| Crystal | Case | Functional | Remark | per-cell infrared absorption intensity for light polarized normal to the surface [km/mol] |
|---|---|---|---|---|
| (101) surface of α-cristobalite SiO₂ with 4.9 Q³ silanols/nm² | band of the bend of OH bonded to Si (mixed with the Si-O stretch of OH bonded to Si; motion of the slab's own bonds; the lower in wavenumber of 2 such; 2 modes per cell) at the reacting site before the step O-HfCl3* + glycol → O-HfCl2(OCH2CH2OH)* + HCl (earlier: HfCl4 binds at O-H and loses Cl as HCl), 1.6 nm² supercell | rev-vdW-DF2 | not checked against measurements; less sure, as it couples to atoms that were held | 50 |